Computed values

When a sheet of Ta2Cr2O11 [R-3m] (2 layers) is calculated with r2SCAN+rVV10, the effective mass of electrons is 0.81 m_0.
When Mn on the Ge site in stannite-type Cu2ZnGeSe4 (1 out of 4) is calculated with GAM (remark: doubtful: the moment doesn't fit the electron count, so bands are partly filled on this k-mesh), the M_tot per cell is 3.137 μB and the largest on-site spin moment is 4.247 μB.
We ran DFT (PBEsol) on the tetragonal Fe4 Sn2 U1(100) surface [P42/mnm, #136] (slab thickness = 3.5 Å) and found that its mean distance to the closest neighbouring atom is 2.269 Å, its extent of the slab's atomic coordinates along the surface normal is 3.338 Å and its separation of the closest pair of atoms is 2.045 Å.
When the monoclinic ordered In0.6Ga0.4P(100) surface [C2, #5] (slab thickness = 18.0 Å) is calculated with DFT (PBEsol), the surface energy σ is 1.10 J/m^2.